formula; case; theory; remark; log10 of the equilibrium fractional coverage by the intact molecule, ignoring reactions (250 °C)
methylated a-SiO₂ slab modeling SiOCH, bearing 2.8 Si-CH₃ groups and 1.4 OH groups per nm²; dimethylbis(methylcyclopentadienyl)hafnium adsorbed, supercell area 1.45 nm², p_gas = 10 Pa; transition-state theory on HSE06-D3(BJ)//r²SCAN+rVV10; "not checked against measurements; one patch of a glass that a learned potential made; the slab may have a lower form"; -5.6